Ni6GaAl (space group P4/mmm) (-3% biaxial strain in the (001) plane) was studied in PBEsol, where its out-of-plane strain normal to (001) equals 3.740 %. Co15Al4 (space group P4/mmm) (-3% biaxial strain in the (001) plane) was studied in PBEsol, where its out-of-plane strain normal to (001) equals 5.388 %.